Computed values

According to r2SCAN, BaPtGe in P213 has a formation energy per atom of -1.0 eV atom⁻¹.
According to the study of a defect in DD-RSH-CAM (with r2SCAN's lattice and size correction), Cu on Cd's site in CdBe2Se3 in Fdd2 has a DD-RSH-CAM acceptor ionisation energy of the defect, measured from the valence band edge of 1.70 eV and a DD-RSH-CAM depth of the defect's deepest level from the nearer band edge of 1.70 eV.
According to r2SCAN+rVV10, Pb8Sn7RuTe16 in Cm, monoclinic has a formation energy per atom of -0.3 eV atom⁻¹.
At the r2SCAN+D4 level, Nd3GaC3 in Pmma shows a bulk modulus B of 78 GPa.
According to PBEsol, Sc5SiTe4 in R-3m, rhombohedral has a total magnetic moment per atom of 0.0 μ_B/atom.
At the r2SCAN level, Fe6Ga2Al (010) in C2/m, monoclinic (slab: large) shows an E_ads(O) from r2SCAN of -0.45 eV, a r2SCAN-calculated adsorption energy E_ads for OH of -0.51 eV and a difference in adsorption energy (O minus OH) at the r2SCAN level of 0.06 eV.
At the DD-r2SCANH with spin-orbit coupling level, Cu7AuP16 in P1 shows a computed band gap of 1.2 eV.
According to r2SCAN+rVV10, the (100) surface of Mg2HgTe3 in Imm2 has a surface formation energy of 0.4 J m-2.
According to G0W0@r2SCAN (with r2SCAN's spin-orbit coupling added), olivine-type Mg2SiSe4 has a computed smallest direct gap from G0W0 with spin-orbit coupling of 3.84 eV and a computed difference between the direct and fundamental band gaps (G0W0+SOC) of 0.00 eV.
According to RPA, on RPBE's structures, the (010) surface of NbPdB in Cmcm (sites: 1) has a H adsorption energy (RPA) of -0.38 eV.
At the r2SCAN+D4 level, VTe2I2 (100) in C2/m, monoclinic shows a surface formation energy of 0.1 J m-2.
At the r2SCAN+rVV10 level, In15IrSe16S8 in Cm shows a computed band gap of 1.0 eV.